Calculated properties

## gaseous IrOCl3, name: trichlorooxoiridium
G0W0@ωB97X-D3(BJ)//ωB97X-D3(BJ) results
remark: not checked against measurements
E<sub>B</sub> of occupied level 1 (numbered from the HOMO, degenerate levels grouped): 10.2 eV
E<sub>B</sub> of occupied level 2 (numbered from the HOMO, degenerate levels grouped): 12.1 eV
E<sub>B</sub> of occupied level 3 (numbered from the HOMO, degenerate levels grouped): 13.2 eV
E<sub>B</sub> of occupied level 4 (numbered from the HOMO, degenerate levels grouped): 13.4 eV
E<sub>B</sub> of occupied level 5 (numbered from the HOMO, degenerate levels grouped): 14.7 eV
E<sub>B</sub> of occupied level 6 (numbered from the HOMO, degenerate levels grouped): 14.8 eV

## Mo (Im-3m), ordered alloy with Te on 1 of 16 Mo sites, neutral Mo15Te cell of symmetry Pm-3m, in tension along [100], other stresses relaxed
RPBE results
remark: not checked against measurements; earlier instabilities weren't tested
ideal tensile strength (first maximum of the true stress): 20.1 GPa
engineering strain at the peak of the tensile stress–strain curve: 12.5 %
Δσ<sub>ideal</sub>/σ<sub>ideal</sub>(pure host): -26.7 %